Simulation summary

The reaction Si-C + H2 → Si-H + H-C of one molecule with one Si-C bond in a-SiCN:H with 39 at.% H (modeled as Si$_{36}$N$_{22}$C$_{28}$H$_{54}$) (at one 1.89 Å bond picked as typical, with the attacked Si bonded to 1 N and 3 C, and the leaving C to 4 Si at angles of 89°, 104° and 132° to the bond, with the molecule beside it, before it reacts) was studied in r2SCAN+rVV10 (remark: the glass is a bond-switching model), where its QTAIM charge of the attacked Si center equals 2.77 e, its AIM charge on the departing carbon atom equals -2.76 e, its Bader charge q of the attacking H from the incoming molecule equals 0.02 e and its QTAIM charge of the transferred H atom equals -0.03 e.

The reaction Si-OH + H2O → Si-OH + H2O of one molecule with one Si-OH bond in SiO$_2$ (amorphous, Si:OH = 6:1, model formula Si$_{36}$O$_{75}$H$_6$) (at one 1.61 Å bond picked for a low transition state, with the attacked Si bonded to 4 O, and the leaving O to 1 H and 1 Si at an angle of 120° to the bond, in the product) was studied in r2SCAN+rVV10 (remark: the glass is a bond-switching model), where its QTAIM charge of the attacked Si center equals 3.26 e and its q$_{Bader}$(O of the molecule) equals -1.45 e.

The reaction Si-N + NH3 → Si-NH2 + H-N of one molecule with one Si-N bond in a-SiCN:H with 21 at.% H (modeled as Si$_{46}$N$_{32}$C$_{26}$H$_{28}$) (at one 1.86 Å bond picked as typical, with the attacked Si bonded to 2 N and 2 C, and the leaving N to 3 Si at angles of 117° and 128° to the bond, with the molecule beside it, before it reacts) was studied in r2SCAN+rVV10 (remark: the glass is a bond-switching model; other bonds change too), where its QTAIM charge of the attacked Si center equals 2.82 e, its AIM charge on the departing nitrogen atom equals -2.27 e, its q$_{Bader}$(N of the molecule) equals -1.30 e and its QTAIM charge of the transferred H atom equals 0.46 e.

The reaction Si-CH3 + H2O → Si-OH + CH4 of one molecule with one Si-CH3 bond in organosilicate glass (SiCOH) with two methyl groups to three Si (modelled as Si27C18O45H54) (at one 1.83 Å bond picked for a low transition state, with the attacked Si bonded to 3 O and 1 C, and the leaving C to 3 H and 1 Si at angles of 111°, 111° and 111° to the bond, at the transition state) was studied in r2SCAN+rVV10 (remark: the glass is a bond-switching model), where its QTAIM charge of the attacked Si center equals 3.21 e, its AIM charge on the departing carbon atom equals -0.64 e, its q$_{Bader}$(O of the molecule) equals -1.40 e and its QTAIM charge of the transferred H atom equals 0.57 e.

Within r2SCAN+rVV10, the reaction Si-N + H2O → Si-OH + H-N of one molecule with one Si-N bond in amorphous phase of Si$_2$N$_2$O (at one 1.75 Å bond picked as typical, with the attacked Si bonded to 1 O and 3 N, and the leaving N to 3 Si at angles of 87° and 134° to the bond, before the molecule comes) (remark: a learned potential made the glass) is found to have a QTAIM charge of the attacked Si center of 3.13 e and an AIM charge on the departing nitrogen atom of -2.26 e.

The reaction Si-O + H2O → Si-OH + H-O of one molecule with one Si-O bond in reduced-density amorphous SiO$_2$ (at one 1.63 Å bond picked for a low transition state and for a low product, with the attacked Si bonded to 4 O, and the leaving O to 2 Si at an angle of 160° to the bond, before the molecule comes) was studied in r2SCAN+rVV10 (remark: the glass is a bond-switching model), where its QTAIM charge of the attacked Si center equals 3.26 e and its AIM charge on the departing oxygen atom equals -1.64 e.

The reaction Si-N + HCl → Si-Cl + H-N of one molecule with one Si-N bond in amorphous phase of Si$_3$N$_4$ (at one 1.77 Å bond picked for a low transition state, with the attacked Si bonded to 4 N, and the leaving N to 3 Si at angles of 108° and 123° to the bond, before the molecule comes) was studied in r2SCAN+rVV10 (remark: a learned potential made the glass), where its QTAIM charge of the attacked Si center equals 3.10 e and its AIM charge on the departing nitrogen atom equals -2.28 e.

The reaction Si-O + HF → Si-F + H-O of one molecule with one Si-O bond in organosilicate glass (SiCOH) with one methyl group to each Si (modelled as Si22C22O33H66) (at one 1.64 Å bond picked for a low transition state, with the attacked Si bonded to 2 O and 2 C, and the leaving O to 2 Si at an angle of 137° to the bond, before the molecule comes) was studied in r2SCAN+rVV10 (remark: the glass is a bond-switching model), where its QTAIM charge of the attacked Si center equals 3.04 e and its AIM charge on the departing oxygen atom equals -1.64 e.